r²SCAN ΔSCF on r²SCAN+rVV10 geometries predicts that a surface Hf atom (bonded to 5 O and N, and to O of the adsorbate; 1.2 Å below the adsorbate-free surface's top heavy atom; one of 2 alike) beside reacted HCOOH (split into CHO2 (on Hf) and H (on N)) on aminated (001) surface of monoclinic HfO2 with 3.8 bridging NH2 and 3.8 bridging OH groups per nm² (areal coverage of 0.95 per square nanometer) (remark: its lab check passed, but had no case like this; the surface is metastable, as it has a lower form; other products may be lower; less sure for a transition metal in a compound) has a XPS chemical shift of Hf 4f7/2 from the substrate component of -0.02 eV, an initial-state component of the Hf 4f7/2 binding energy shift with respect to the substrate line of -0.18 eV and a final-state contribution to the Hf 4f7/2 core-level shift relative to the substrate peak of 0.16 eV.